{"compound": "gaseous tBuI⁻", "system": "doublet, in loosely held pieces, anion of: tert-butyl iodide", "method": "ωB97X-D3(BJ)", "Hirshfeld charge on the I atom [e]": -0.87, "Hirshfeld spin population on the I atom": 0.00}
{"compound": "SiI4 adsorbed on Si-terminated ZrSi2(021) (axes c < a < b)", "method": "optB88-vdW//rev-vdW-DF2", "remark": "the same calculation in rev-vdW-DF2 missed its lab check; some starts fell apart, so it may be short-lived", "adsorption energy (negative if bound) [eV]": -1.65, "formation energy (against HI(g), SiH4(g) and H2(g)) [eV]": -4.39}
{"compound": "the reaction Ru(hfac)2(CO)2* → Ru(hfac)2(CO)* + CO* on Ru(0001)", "system": "hfac: hexafluoroacetylacetonate", "method": "harmonic transition-state theory on RPBE//rev-vdW-DF2", "log10 of the backward rate constant in s⁻¹ (300 °C, per site at unit coverages)": 0.3, "log10 of the reaction probability per collision from the gas (300 °C)": -16.6}
{"compound": "α-GeTe", "system": "interstitial Cr atom (Crᵢ), Δμi = 0 for all elements, relative to the elemental phases", "method": "HSE06", "remark": "a lower state may be missing; a hybrid suits this metal reservoir poorly; not checked against measurements", "formation energy with Fermi level in mid gap [eV]": 0.92, "most stable charge with Fermi level in mid gap [e]": 1, "formation energy with Fermi level at valence band top (charge +2) [eV]": 0.51, "formation energy with Fermi level at valence band top (charge +1) [eV]": 0.55, "formation energy with Fermi level at valence band top (charge 0) [eV]": 1.27}
{"compound": "bixbyite In₂O₃", "system": "substitutional Fe impurity at the In site (FeIn), Wyckoff 8a site, 6-fold coordinated by O, mean neighbour distance 2.18 Å", "method": "HSE06", "remark": "this charge state isn't settled", "distance from the Fe atom to its nearest neighbour, O (charge +2) [Å]": 1.91, "displacement of the Fe atom from the lattice site (charge +2) [Å]": 0.00, "distance from the Fe atom to its nearest neighbour, O (charge +1) [Å]": 1.89, "displacement of the Fe atom from the lattice site (charge +1) [Å]": 0.00, "distance from the Fe atom to its nearest neighbour, O (charge 0) [Å]": 2.08, "displacement of the Fe atom from the lattice site (charge 0) [Å]": 0.00}
{"compound": "a shorted capacitor of wurtzite GaN (0001) between Re(0001) electrodes", "system": "8 cation planes thick, hcp Re strained to fit the film, abrupt single-domain model", "method": "r2SCAN+rVV10", "remark": "not checked against measurements", "out-of-plane electric field in the film (negative if it opposes the polarization) [MV/cm]": 5.0}
{"compound": "interstitial O in amorphous In-Zn oxide (In:Zn = 1:1)", "system": "at a site where it rests at charge 0 as a peroxide ion, with O bonded to Zn at 2.04 Å, In at 2.19 Å, In at 2.21 Å, and O bonded to Zn at 2.16 Å, In at 2.23 Å, Fermi level at the conduction band minimum, against ½O2", "method": "DD-PBE0", "remark": "a learned potential made the glass; not checked against measurements, and a related check on crystals missed; a single hole may be bound too weakly; one site in one model", "formation energy (charge -1) [eV]": 0.07}
{"compound": "aqueous-phase scission of the gallium–arsenic bond in Ga(OH)₂(H₂O)-AsH₂ (a molecular model for GaAs) by H₃PO₄", "system": "1 further explicit water, etchant at 1 mol/L, a path on which the metal first binds the new group", "method": "LC-ωPBE-D3(BJ)/SMD//B3LYP-D4", "remark": "this method missed its lab check; in ωB97M-V/SMD it lies below a neighboring minimum, so is no barrier from that side; includes the metal's uptake of water; the metal may hold too few waters", "Gibbs energy of the third transition state relative to the separated reactants (Ga-As breaks, 25 °C) [kJ/mol]": -21.8}
{"compound": "elementary step SiI₄* + * → SiI₃* + I* on tetragonal MoSi₂(112) with Si termination", "method": "harmonic transition-state theory on r2SCAN+rVV10//rev-vdW-DF2", "remark": "the same calculation in rev-vdW-DF2 missed its lab check on barriers; the saddle is mainly another motion than the bond's breaking", "log10 of the backward rate constant in s⁻¹ (300 °C, per site at unit coverages)": 0.3, "log10 of the reaction probability per collision from the gas (300 °C)": 0.0}
{"compound": "isolated slab with 2 metal-atom layers built from bulk ferroelectric Pca21 ZrO₂ in the (111) orientation", "system": "top and bottom surfaces each with 4 adsorbed H₂O per 46 Å² cell, polar direction c", "method": "PBEsol on r2SCAN+rVV10 geometries", "remark": "not checked against measurements", "energy of the crystal that it was cut from relative to the bulk monoclinic (P21/c) phase [meV per cation]": 52.3}
{"compound": "the aqueous equilibrium [Pd(H2O)4]²⁺ + C6H4N3⁻ ⇌ [Pd(C6H4N3)(H2O)3]⁺ + H2O", "system": "ligand, in any protonation state: benzotriazole", "method": "r2SCAN-D4/SMD//B3LYP-D4 with 12 explicit outer waters", "remark": "the same calculation in ωB97M-V/SMD missed its lab check; the method's mean absolute error on like measurements is 1.9 log units; a structure keeps a stray imaginary mode", "log10 of the binding constant at 25 °C": 12.9}
{"compound": "(2,4-dimethylpentadienyl)(ethylcyclopentadienyl)ruthenium adsorbed on β-Si3N4(0001) with 6.0 NH2 and 6.0 NH per nm²", "system": "intact molecule, surface coverage 0.67 nm^-2", "method": "r2SCAN+rVV10", "remark": "not checked against measurements", "adsorption energy (negative if bound) [eV]": -0.73}
{"compound": "Ca-doped polar orthorhombic HfO₂ (Pca2₁) with Ca on 3.12% of cation sites and charge-compensating vacancies on 1.56% of O sites", "system": "(001) film, 0% biaxial strain, Hf₃₁CaO₆₃ SQS cell, single domain, axis 1 = long axis, axis 3 ∥ P (fluorite reference)", "method": "LDA", "remark": "not checked against measurements", "piezoelectric constant e33 [C/m²]": -1.36, "piezoelectric constant e31 [C/m²]": -1.05, "piezoelectric constant e32 [C/m²]": -1.34, "piezoelectric constant e15 [C/m²]": -0.13, "piezoelectric constant e24 [C/m²]": 0.66}
{"compound": "the reaction SiN(CH3)2* → N(CH3)2* + Si* on Si-terminated Mo5Si3(110)", "method": "harmonic transition-state theory on optB88-vdW//rev-vdW-DF2", "remark": "the same calculation in rev-vdW-DF2 missed its lab check on barriers", "log10 of the forward rate constant in s⁻¹ (200 °C)": 0.4, "log10 of the forward rate constant in s⁻¹ (300 °C)": 2.3, "log10 of the forward rate constant in s⁻¹ (400 °C)": 3.7, "log10 of the backward rate constant in s⁻¹ (300 °C, per site at unit coverages)": 4.4}
{"compound": "CH₃CHCHN(CH₃)CH₃ on the Ni/Si-terminated (111) surface of NiSi", "method": "rev-vdW-DF2", "zero-point energy change on adsorption [eV]": 0.08, "net Bader charge on the adsorbate [e]": -1.24, "work function change on adsorption (one adsorbate per 1.16 nm²) [eV]": -1.20, "highest harmonic wavenumber of the adsorbate [cm-1]": 3044}
{"compound": "amorphous InGaZnO_x (In/Ga/Zn molar ratio 1/3/6)", "system": "O atom (bonded to 1 Ga and 2 Zn; 2.81 Å from the defect) at an O vacancy holding one H (charge +1; as H on metal; the missing O was bonded to 2 Ga and 2 Zn; nearest metals Ga at 1.9 Å, Zn at 2.1 Å, Zn at 2.5 Å, Ga at 3.0 Å and Zn at 3.1 Å)", "method": "LAK on r2SCAN geometries", "remark": "such values missed their lab check; a learned potential made the glass", "quadrupole coupling C_Q of ¹⁷O [MHz]": 4.55}